Crystal, Case, Theory, E_vac − E_CBM [eV], experiment
wurtzite AlAs (10-10) surface, 6.9 Å slab, HSE06, 3.5, AlAs (F-43m): electron affinity = 3.5 eV (300 K)